Computed values

* 6-atom Ni cluster on TiN(111) terminated by a complete O layer at the positions of the next N layer, lowest flat-lying form: r²SCAN+rVV10 (remark: an idealized termination) shortest Ni-Ni distance within the cluster 2.27 Å, shortest distance to a surface O atom 1.88 Å, net Bader charge on the cluster 2.00 e, net Hirshfeld spin moment on the cluster 7.0 μB, adhesion energy against the free cluster frozen in this shape (positive if bound) 6.23 eV
* 3-atom Ni cluster on θ-TaN(0001) with a full layer of NH in the sites of the next N, lowest flat-lying form: PBEsol (remark: an idealized termination) shortest Ni-Ni distance within the cluster 2.24 Å, shortest distance to a surface N atom 1.87 Å, net Bader charge on the cluster 0.94 e, net Hirshfeld spin moment on the cluster 2.2 μB, adhesion energy against the free cluster frozen in this shape (positive if bound) 3.51 eV
* Ni6 cluster on freestanding monolayer MoS$_{2}$ with one in 16 top S atoms missing, lowest flat-lying form: r²SCAN+rVV10 (remark: the flat form isn't level) shortest Ni-Ni distance within the cluster 2.34 Å, shortest distance to a surface S atom 2.07 Å, net Bader charge on the cluster 1.13 e, net Hirshfeld spin moment on the cluster 1.1 μB, adhesion energy against the free cluster frozen in this shape (positive if bound) 11.26 eV
* a 6-atom Ni cluster on graphene, lowest heaped or upright form: r²SCAN+rVV10 shortest Ni-Ni distance within the cluster 2.26 Å, shortest distance to a surface C atom 2.02 Å, net Bader charge on the cluster 0.58 e, net Hirshfeld spin moment on the cluster 6.1 μB, adhesion energy against the free cluster frozen in this shape (positive if bound) 1.63 eV
* Ni_3/AlN(10$\bar{1}$0) (clean surface), lowest flat-lying form: r²SCAN+rVV10 shortest Ni-Ni distance within the cluster 2.24 Å, shortest distance to a surface N atom 1.90 Å, net Bader charge on the cluster -0.35 e, net Hirshfeld spin moment on the cluster 2.1 μB, adhesion energy against the free cluster frozen in this shape (positive if bound) 6.13 eV
* m-HfO$_{2}$($\bar{1}$11)-supported Ni_5 cluster (bare support), lowest flat-lying form: r²SCAN+rVV10 shortest Ni-Ni distance within the cluster 2.24 Å, shortest distance to a surface O atom 1.87 Å, net Bader charge on the cluster 0.32 e, net Hirshfeld spin moment on the cluster 3.9 μB, adhesion energy against the free cluster frozen in this shape (positive if bound) 6.32 eV
* a 5-atom Ni cluster on Ti(0001), lowest heaped or upright form: PBEsol (remark: the program warned about an electronic state; the slab's magnetism may be an artefact) shortest Ni-Ni distance within the cluster 2.28 Å, shortest distance to a surface Ti atom 2.30 Å, net Hirshfeld spin moment on the cluster 0.0 μB, adhesion energy against the free cluster frozen in this shape (positive if bound) 14.95 eV
* a 3-atom Ni cluster on bare tetragonal W2N(001), of the β-Mo2N type, lowest flat-lying form: PBEsol (remark: the surface is metastable, as it has a lower form) shortest Ni-Ni distance within the cluster 2.46 Å, shortest distance to a surface N atom 1.80 Å, net Bader charge on the cluster -0.84 e, net Hirshfeld spin moment on the cluster 0.0 μB, adhesion energy against the free cluster frozen in this shape (positive if bound) 11.28 eV
* a 3-atom Ni cluster on Cu(111), lowest flat-lying form: r²SCAN+rVV10 shortest Ni-Ni distance within the cluster 2.31 Å, shortest distance to a surface Cu atom 2.38 Å, net Bader charge on the cluster 0.11 e, net Hirshfeld spin moment on the cluster 2.7 μB, adhesion energy against the free cluster frozen in this shape (positive if bound) 6.57 eV